Simulation summary

GGA-PBEsol gives Mn4MgS3Se2 (R3m) (remark: not the ground state) an elastic constant C13 of 32.61 GPa, an elastic constant C33 of 73.32 GPa, an elastic constant C44 of 12.22 GPa, a largest atomic spin magnetic moment of 4.318 Bohr magnetons, an isotropic Poisson ratio (VRH) of 0.362 and a longitudinal wave velocity of the polycrystalline aggregate of 4.235 km s⁻¹.
PET-OMat-S (machine-learned potential) gives V7Ge (Pm-3) a longitudinal wave velocity of the polycrystalline aggregate of 6.499 km s⁻¹, an isotropic aggregate VS of 3.365 km s⁻¹ and a θD^el of 470.9 K.
GGA-PBEsol gives SnCd5Se3TeS2 (Cm) a ρ of 6.778 g/cm3, a ⟨dNN⟩ of 2.758 Å, an a of 13.23 Å, a unit-cell edge length b of 4.025 Å, a cell parameter along the c axis of 11.27 Å and a lattice angle β of the conventional cell of 115.1 °.
HSEsol gives Ti2SiPTe2 (P-4m2) a D(E) averaged from about 0.2 eV below to about 0.2 eV above EF of 0.253 states/eV per atom.
DFT-LDA predicts that CoPd2 (Immm) (spins up-down-up-down) has a net spin moment of 0.00 μ_B/atom.
r²SCAN predicts that Ga4Ag3PdBa2 (P-4m2) has a ρ of 7.109 g/cm3, a ⟨dNN⟩ of 2.820 Å, an a of 4.597 Å, a cell parameter along the c axis of 10.87 Å and an average distance from the Ag site to the atoms in its nearest-neighbour shell of 2.688 Å.
TASK gives Sr2PtAuGa12 (I4/mmm) (+1% biaxial strain in the (100) plane) a D(E) averaged from about 0.4 eV below to about 0.4 eV above EF of 0.242 states/eV per atom.
GGA-PBEsol gives IrFeLaSi2 (I-4m2) an enthalpy of formation of -0.89 eV/atom.